Co3Al2 (R-3m)
functional: PBEsol
lowest ω_opt(Γ) (< 0 if imaginary): 107.4 cm⁻¹

Si5GeSn4 (I-4m2), at 4 GPa
functional: LDA
lowest ω_opt(Γ) (< 0 if imaginary): 57.17 cm⁻¹